First-principles data

crystal; space group; case; method; remark; result
wurtzite Al0.67Sc0.33N with Zn on 2.08% of the cation sites and Hf on 2.08% of the cation sites; -; stress-free, one quasi-random Al30Sc16HfZnN48 cell; LDA; -; "static permittivity perpendicular to c (at fixed strain) 9.95; static permittivity along c (at fixed strain) 14.56"
bare W(110) surface; -; "reaction HfCp(OMe)3 → C8H13HfO3* + H* (by C-H scission; HfCp(OMe)3 = (cyclopentadienyl)trimethoxohafnium) at a full inhibitor layer of aniline (bound by aniline → C6H6N* + ½ H2; 2.0 per nm²), A = 1.48 nm² per cell"; r²SCAN+rVV10; -; "Bader charge of the reacting W atom at the transition state 0.23 e; Bader charge of the reacting C atom at the transition state -0.33 e; Bader charge of the reacting H atom at the transition state -0.09 e"
gaseous ZnCl2(PH3); -; name: dichloro(phosphine)zinc; ωB97M-V//ωB97X-D3(BJ); -; "Cl 3p share of the orbital emptied by vertical ionization 67 %; P 3p share of the orbital emptied by vertical ionization 20 %; P 3s share of the orbital emptied by vertical ionization 5 %; Zn 3d share of the orbital emptied by vertical ionization 4 %; root-mean-square radius of the orbital emptied by vertical ionization 2.4 Å"
bare Si(100) in the p(2×2) buckled-dimer reconstruction; -; "C atom (bonded to 2 H and 2 C; 2.9 Å above the adsorbate-free surface's top heavy atom) of intact adsorbed BuSH, adsorbed at an areal density of 0.85/nm²"; r²SCAN ΔSCF on r²SCAN+rVV10 geometries; not checked against measurements; "core-level C 1s binding-energy shift (relative to C bonded to 2 H and 2 C in gaseous BuSH, 1.52 and 1.53 Å from its heavy neighbours) -0.53 eV; initial-state part of the C 1s shift (relative to C bonded to 2 H and 2 C in gaseous BuSH, 1.52 and 1.53 Å from its heavy neighbours) 0.96 eV; final-state (screening) part of the C 1s shift (relative to C bonded to 2 H and 2 C in gaseous BuSH, 1.52 and 1.53 Å from its heavy neighbours) -1.49 eV"
amorphous SiO2 with 4.1 OH/nm²; -; "methoxo(methyl)bis(methylcyclopentadienyl)hafnium adsorbed on a full inhibitor layer of bis(dimethylamino)dimethylsilane (bound by SiMe2(NMe2)2 + H* → SiC4H12N* + C2H7N; 2.1 per nm²), less one molecule per cell,, lateral cell area 1.45 nm², under 10 Pa of gas"; transition-state theory on HSE06-D3(BJ)//r²SCAN+rVV10; "not checked against measurements; one patch of a glass that a learned potential made; the reference layer relaxed to a lower form; the slab has a lower form; with estimated vibrations"; log10 of the equilibrium fractional coverage by the intact molecule, ignoring reactions (250 °C) -5.9
zinc-blende GaAs; F-43m; Nb on Ga's site, neutral, 2 unpaired electrons; HSE06; from a small supercell, whose images affect the defect strongly; "distance from Nb to As (the 4 nearest As) 2.53 Å; stretching force constant between Nb and As (the 4 nearest As) 8.6 eV/Å²"
GaN (gallium mononitride); -; B on the Ga site (BGa), M_tot = 1 μ_B at q = +1, M_tot = 0 μ_B at q = 0; r2SCAN; "one charge would lose its carrier to a band; such values missed their lab check"; "effective phonon energy (charge +1, along the +1/0 configuration coordinate) 33 meV; relaxation energy (charge 0, from the geometry of charge +1) 1.23 eV; Huang Rhys factor (charge 0, from the geometry of charge +1) 21; effective phonon energy (charge 0, along the +1/0 configuration coordinate) 55 meV; emission width at 0 K (electron capture at charge +1) 0.37 eV"
(001)-oriented SrRuO3/P4mm-BaTiO3/SrRuO3 heterostructure with SrO-terminated electrodes under short-circuit boundary conditions; -; 17 cation planes thick, ending in TiO2, cubic perovskite SrRuO3 strained to fit the film, abrupt single-domain model, with Al in place of all the outermost cations at its top interface, polarized toward the top interface; PBEsol with a finer k-mesh on r²SCAN+rVV10 geometries; "the same calculation in HSE06 missed its lab check; sensitive to spin"; "electron barrier (interface that the polarization points away from) 0.99 eV; electron barrier (interface that the polarization points toward) 0.97 eV; hole barrier (interface that the polarization points away from) 0.84 eV; hole barrier (interface that the polarization points toward) 0.85 eV"
aqueous reaction with reactants HF and Si(NH2)3(NHSiH3) and products NH3 and SiF(NH2)2(NHSiH3); -; 1 molar in pure water, molecules treated as undissociated, explicit solvent omitted; DLPNO-CCSD(T)/CBS//B3LYP-D4 plus ωB97M-V/SMD solvation; "checked against only a few measurements; the continuum hydrates HF too weakly"; Gibbs energy of reaction at 25 °C -92.8 kJ/mol
amorphous HfO2 with 6.7 OH/nm²; -; "reaction MoCl5 → MoCl4* + Cl* at a full inhibitor layer of aniline (bound by aniline + OH* → C6H6N* + H2O; 4.2 per nm²), A = 1.19 nm² per cell"; r²SCAN+rVV10; "not checked against measurements; an unconfirmed saddle; one patch of a glass that a learned potential made"; "transition-state energy (relative to the separated reactants) 0.78 eV; shift of the transition-state energy by the inhibitor (inhibited less uninhibited surface, each at its best site) 3.36 eV"
gaseous YCp2; -; name: bis(cyclopentadienyl)yttrium; binary-encounter-Bethe (BEB) theory on Hartree-Fock orbitals with an ωB97M-V threshold; "not checked against measurements; Hartree-Fock's electronic state may differ from DFT's"; "total electron-impact ionization cross section at 50 eV 25.9 Å²; total electron-impact ionization cross section at 70 eV 26.7 Å²; total electron-impact ionization cross section at 100 eV 25.6 Å²; total electron-impact ionization cross section at 200 eV 19.9 Å²; total electron-impact ionization cross section at 500 eV 11.5 Å²; total electron-impact ionization cross section at 1000 eV 6.96 Å²"
asymmetric 26.5° grain boundary (7 -12 4)/(-13 -6 2) (Σ19) in bcc Mo; -; -; LAK + Landauer transport; the same calculation in r2SCAN missed its lab check; "specific resistance 1.00 fΩ m²; mean electron reflection probability (incident from the (7 -12 4) grain) 53.4 %; mean electron reflection probability (incident from the (-13 -6 2) grain) 54.1 %; Landauer conductance per area 0.5376 ×10¹⁵ S/m²"
solid Ti(C14H18)(Me)2 (C14H18 has SMILES CC1=C(C)C2=C(C)C(C)=C(C)C2=C1C); -; molecular crystal, space group P21/c, 4 formula units per primitive cell; rev-vdW-DF2; -; "density 1.218 g/cm³; lattice constant along the unique axis 9.972 Å"
gas-phase dissociative ionization e⁻ + SnHEt2 → SnEt2 + H⁺ + 2 e⁻; -; -; PBE0-D3(BJ)//ωB97X-D3(BJ); not checked against measurements; thermochemical threshold energy at 0 K 15.62 eV
glassy Ta2O5; -; reaction Ta-O + NH3 → Ta-NH2 + H-O of one molecule with one Ta-O bond, for cleavage of one 2.04 Å bond selected for a low transition-state energy, where the attacked Ta has 6 O neighbors and the departing O has 2 Ta neighbors, with an Ta–O–Ta angle of 159°; r²SCAN+rVV10; "a learned potential made the glass; other bonds change too; includes a lasting rearrangement of the glass"; zero-point correction to the energy of the molecule beside the bond before it reacts (relative to the free gas and the empty glass) 0.17 eV
amorphous In-Ga-Zn-O (In:Ga:Zn = 2:1:2); -; "Zn atom (bonded to 4 O; 2.90 Å from the defect) at interstitial H (charge -1; as a hydroxyl; nearest metals Zn at 2.4 Å, In at 2.5 Å, Zn at 2.7 Å, Zn at 2.7 Å and In at 2.9 Å)"; HSE06 on r²SCAN geometries; "such values missed their lab check; a learned potential made the glass; metals trap two of the electrons, and in HSE06 such forms are almost never as stable as charge +1; includes a lasting rearrangement of the glass"; quadrupole coupling C_Q of ⁶⁷Zn -9.9 MHz
O interstitial in amorphous In-Ga-Zn-O (In:Ga:Zn = 1:3:2); -; at a site where it rests at charge 0 as a peroxide ion, with O bonded to Ga at 1.87 Å, Zn at 2.13 Å, In at 2.46 Å, and O bonded to In at 2.18 Å, In at 2.26 Å, Fermi level at the conduction band minimum, against ½O2; DD-PBE0; "a learned potential made the glass; not checked against measurements, and a related check on crystals missed; one site in one model"; "formation energy (charge 0) 0.73 eV; formation energy (charge -2) -2.63 eV"
monoclinic zirconium oxide; -; F at an interstitial site (F_i); DD-RSH-CAM; -; distance from the F atom to its nearest neighbour, Zr (charge -1) 2.14 Å
amorphous In-Ga-Zn-O (In:Ga:Zn = 4:2:3); -; Zn atom (bonded to 4 O at 1.91 to 2.09 Å), quenched structure 6, no defects; HSE06 on r²SCAN geometries; "such values missed their lab check; a learned potential made the glass"; quadrupole coupling C_Q of ⁶⁷Zn -23.7 MHz
the reaction 1/2 [RhCl(PF3)2]2(g) + 1/4 Si2H6(g) → Rh(s) + 2 PF3(g) + 1/2 SiCl2(g) + 3/4 H2(g); -; -; ωB97M(2) with measured sublimation enthalpies; the same calculation in ωB97M-V missed its lab check; reaction enthalpy at 298 K 1.01 eV
gas-phase reaction Pt(CH2CHCH2)2 + CH3OH → Pt(CH2CHCH2)(CH3O) + CH3CHCH2; -; -; ωB97M-V//ωB97X-D3(BJ); "this method missed its lab check on activation energies; the saddle lies below the separated products"; activation enthalpy at 298 K (from separated reactants, singlet path) 62.3 kJ/mol
wurtzite ZnO(0001) thin-film capacitor with its top and bottom Au(111) electrodes shorted together; -; 8-cation-layer film, fcc Au electrodes strained to the film's lattice, monodomain, sharp interfaces; HSE06 band edges on the r²SCAN+rVV10 line-up; "this method missed its lab check; an electrode reconstructed; carriers spilled into the film in r2SCAN+rVV10, so barriers and fields reflect a pinned band edge, not the interface"; "electron barrier (interface that the polarization points away from) 1.00 eV; electron barrier (interface that the polarization points toward) 0.42 eV; hole barrier (interface that the polarization points away from) 1.56 eV; hole barrier (interface that the polarization points toward) 2.14 eV"
reaction MoCp(NH)* → MoCpN* + H* on Mo/N-terminated β-Mo2N(001); -; -; harmonic transition-state theory on RPBE//rev-vdW-DF2; -; "log10 of the forward rate constant in s⁻¹ (200 °C) 1.8; log10 of the forward rate constant in s⁻¹ (300 °C) 3.9; log10 of the forward rate constant in s⁻¹ (400 °C) 5.3; log10 of the backward rate constant in s⁻¹ (300 °C, per site at unit coverages) 6.6"
FeB-type titanium monoboride; -; r2SCAN-relaxed structure, b < c < a; PBEsol; -; "ballistic conductance per area (across the (001) plane) 0.558 ×10¹⁵ S/m²; ballistic conductance per area (across the (100) plane) 0.519 ×10¹⁵ S/m²; ballistic conductance per area (across the (010) plane) 1.02 ×10¹⁵ S/m²; ballistic conductance per area (across the (110) plane) 0.944 ×10¹⁵ S/m²; ballistic conductance per area (across the (101) plane) 0.536 ×10¹⁵ S/m²; ballistic conductance per area (across the (011) plane) 0.898 ×10¹⁵ S/m²"
β-Si3N4(0001) with 6.0 OH and 6.0 NH per nm²; -; reaction O-H* + SiMe2(NMe2)2 → O-SiMe2(NMe2)* + HNMe2 (SiMe2(NMe2)2 = bis(dimethylamino)dimethylsilane), 1.50 nm² cell; r²SCAN+rVV10; "not checked against measurements; the slab has a lower form"; "reaction energy (from the separated reactants to the adsorbed products) -1.96 eV; reaction energy (from the separated reactants to the separated products) -1.10 eV; desorption energy of the gaseous product 0.86 eV"
gaseous SiH2(OEt); -; name: ethoxodihydridosilicon; ωB97M-V//ωB97X-D3(BJ); -; "Si 3p share of the orbital emptied by vertical ionization 59 %; O 2p share of the orbital emptied by vertical ionization 14 %; Si 3s share of the orbital emptied by vertical ionization 13 %; H 1s share of the orbital emptied by vertical ionization 10 %; share of the orbital emptied by vertical ionization that lies outside the free atoms' occupied shells 4 %; root-mean-square radius of the orbital emptied by vertical ionization 1.6 Å"
N on O's site in a stack of monoclinic HfO2(001) between TaN(001) electrodes; -; at interface 1, 2.1 Å away from the last atomic plane of the electrode, bonded to 2×Hf and 1×Ta, 7.5×10¹³ cm⁻²; r2SCAN; one site in one model; "number of Bader electrons that the electrode gains from the defect 0.38; length of the N atom's shortest bond, to Ta 1.98 Å; Bader charge of the N atom -1.75 e"
AlN (aluminium nitride); -; C on the N site complexed with an Al vacancy (CN–VAl), charge -1, spin 1/2, about Cs symmetry, nucleus: C with 3 Al at 1.93 to 1.94 Å, part of the defect, 3.4 Å from the atom with the most spin; r²SCAN on HSE06 geometries; this charge is never the stable one; net spin on the atom (in its Voronoi cell) -0.014 electrons
InP(110) (clean surface); -; "surface P atom (bonded to 3 In; level with the surface's top heavy atom; one of 6 alike)"; PBEsol ΔSCF on r²SCAN+rVV10 geometries; -; "core-level P 2p3/2 binding energy (from the vacuum level, calibrated to one measured line) 133.35 eV; core-level P 2p3/2 binding-energy shift (relative to the substrate's own line) -0.16 eV"
cubic Y2O3; Ia-3; interstitial Zn; r2SCAN; -; "Bader charge of the Zn atom (defect charge +2) 1.14 e; Bader charge of the Zn atom (defect charge 0) 0.14 e; Bader charge of the Zn atom (defect charge -1) -0.35 e"
amorphous In-Ga-Zn-O (In:Ga:Zn = 1:1:2); -; "O atom (bonded to 1 In and 2 Ga; 2.27 Å from the defect) at interstitial H (charge +1; as a hydroxyl; nearest metals Ga at 2.4 Å, Zn at 2.6 Å, Zn at 2.8 Å, Ga at 2.8 Å and In at 3.0 Å)"; LAK on r²SCAN geometries; "such values missed their lab check; a learned potential made the glass"; quadrupole coupling C_Q of ¹⁷O 4.78 MHz
gas-phase dissociative electron attachment e⁻ + In(EtCp)Me → InMe⁻ + EtCp; -; -; ωB97M-V//ωB97X-D3(BJ); not checked against measurements; thermochemical threshold energy at 0 K 0.98 eV